Simulation summary

compound; method; remark; result; expt.
AgSbO3/K0.5Ag0.5TaO3 on AgSbO3(001); a dielectric-dependent hybrid + spin-orbit coupling; this method failed a lab check: barrier for electrons; electron barrier from the first layer into the second 2.112 eV; -
Si3Ge/amorphous ErNbO4 interface; dielectric-dependent PBE0; "a learned potential made the glass; this method failed its lab check; 4f levels left out"; calculated insulator gap 5.363 eV; -
P42/mnm GeO2(110) on F-43m AlAs(110); r2SCAN+rVV10 with HSE06 band edges; -; "valence offset (film less substrate) -2.06 eV; conduction offset (film less substrate) -0.29 eV"; -
TaSi2(10-10) deposited on Cu2ZnGeS4(110); r2SCAN+rVV10; -; "shortest distance across 2.33 Å; interface dipole -1.07 eV"; -
LiO(11-20)/Si(110) heterojunction; r2SCAN+rVV10 with HSE06 band edges; -; "valence offset (film less substrate) -3.34 eV; conduction offset (film less substrate) -0.10 eV"; -
a-SiO2/largely crystalline HfO2 with a layer of (Mg,Zr)Ox, Mg:Zr = 50:50; r2SCAN with HSE06's opening; a learned potential made the glass; calculated slab gap 5.022 eV; -
InGaO3(0001) deposited on hexagonal GaN(0001)A; r2SCAN+rVV10; -; "work of separation 2.84 J/m²; shortest distance across 1.83 Å; interface dipole 2.20 eV"; -
TiO2(110) (P4_2/mnm) deposited on TlInTe2(211); r2SCAN+rVV10; -; "work of separation 0.44 J/m²; shortest distance across 2.24 Å; interface dipole 0.09 eV"; -
Pt(111) on Mg4Ta2O9(0001); r2SCAN+rVV10 with HSE06 band edges; this method failed a lab check: a barrier's change between two metals on one substrate; "electron barrier 3.73 eV; hole barrier 2.15 eV"; -
Si0.09375Ge0.8125Sn0.09375/Si0.34375Ge0.65625 heterojunction on a (001) Ge substrate; HSE06 + spin-orbit coupling; -; "electron barrier from the first layer into the second -0.163 eV; hole barrier from the first layer into the second 0.321 eV; calculated first layer's gap 0.580 eV; calculated second layer's gap 0.737 eV"; -
rhombohedral InSe(0001)/SrV2O6(001) heterojunction; r2SCAN+rVV10 with HSE06 band edges; -; "valence offset (film less substrate) 2.58 eV; conduction offset (film less substrate) -0.50 eV"; -
Au(110) deposited on SiGe(110); r2SCAN+rVV10; this method failed a lab check: work of separation; work of separation 2.22 J/m²; -
Pm-3n Nb3Pt(111) on R-3m KLaS2(0001); r2SCAN+rVV10 with HSE06 band edges; this method failed a lab check: a barrier's change between two metals on one substrate; "electron barrier 0.09 eV; hole barrier 3.35 eV"; -
F-43m AlP(110) on I-42d ZnGeP2(110), fit 4; r2SCAN+rVV10; this method missed its lab check; "valence offset (film less substrate) -0.62 eV; conduction offset (film less substrate) -0.14 eV"; -
NiO(100)/NiF2(100) heterojunction; r2SCAN+rVV10 with HSE06 band edges; -; "valence offset (film less substrate) 2.83 eV; conduction offset (film less substrate) 1.47 eV"; -
HfSe3(001) deposited on SiC2N4(110); r2SCAN+rVV10; -; "work of separation 0.05 J/m²; shortest distance across 2.12 Å; interface dipole 0.43 eV"; -
W(110)/TaN-terminated ε-TaN-type TaN(11−21); r2SCAN+rVV10; -; "work of separation 3.61 J/m²; work of adhesion (at most twice the metal's surface energy) 3.61 J/m²; contact angle 94 degrees; spacing 2.02 Å"; -
PtSi contact on Si(001), with N segregated at the interface; r²SCAN; -; interface energy 0.56 J/m²; -
Pnma SrCO3(100) on R-3c Cr2O3(0001); r2SCAN+rVV10; -; "work of separation 1.08 J/m²; shortest distance across 2.11 Å; interface dipole -0.22 eV"; -
Ni2P contact on Ge(111); r²SCAN; -; interface energy 0.73 J/m²; -
Gd3Si5 contact on Si(111), with Sb segregated at the interface; r2SCAN with HSE06 band edges; "this method failed its lab check; 4f levels left out"; "electron barrier 0.04 eV; hole barrier 1.08 eV"; -
Pd3S(001) deposited on Sb2TeSe2(0001); r2SCAN+rVV10; -; shortest distance across 2.62 Å; -
amorphous Al0.7Ti0.3O1.41N0.16 on GaN; r2SCAN with hybrid band edges; a learned potential made the glass; hole barrier 0.635 eV; -
Fe(110)/Ti-terminated CaTiO3(010); r2SCAN+rVV10 with HSE06 band edges; -; electron barrier 0.52 eV; -
amorphous ZrO2 with a crystalline Ti3WC4 overlayer, with 2 interfacial O atoms per nm²; r2SCAN with HSE06 band edges; "a learned potential made the glass; doubtful"; hole barrier 2.957 eV; -
Co(0001)/baddeleyite-type ZrO2(−111); r2SCAN+rVV10; this method failed a lab check: a work of adhesion's change between two substrates; "work of separation 1.41 J/m²; work of adhesion (at most twice the metal's surface energy) 1.41 J/m²; contact angle 117 degrees"; Co on ZrO2: work of adhesion = 1.26 J/m² (liquid metal, in Ar + H2, sessile drop contact angle)
RbHoS2(0001) deposited on BaTe2(112); r2SCAN+rVV10; -; "work of separation 0.26 J/m²; shortest distance across 3.57 Å; interface dipole -1.56 eV"; -
MgS0.375Se0.0625Te0.5625/Zn0.0625Cd0.9375Se0.75Te0.25 heterojunction on a (001) GaSb substrate; HSE06 + spin-orbit coupling; -; "electron barrier from the first layer into the second -1.332 eV; hole barrier from the first layer into the second -0.358 eV; calculated first layer's gap 2.870 eV; calculated second layer's gap 1.180 eV"; -
In contact on GaN(10-10); r²SCAN; -; interface energy 1.20 J/m²; -
V5Si3 contact on Ge(001); r2SCAN with HSE06 band edges; -; "electron barrier 0.57 eV; hole barrier 0.09 eV"; -
NaYS2(10-14) deposited on LaCuOS(001); r2SCAN+rVV10; -; "work of separation 1.39 J/m²; shortest distance across 2.25 Å; interface dipole -0.53 eV"; -
Ti5Sn3 contact on Ga2AsP(110); r2SCAN with HSE06 band edges; this method failed its lab check; "electron barrier 0.94 eV; hole barrier 0.87 eV"; -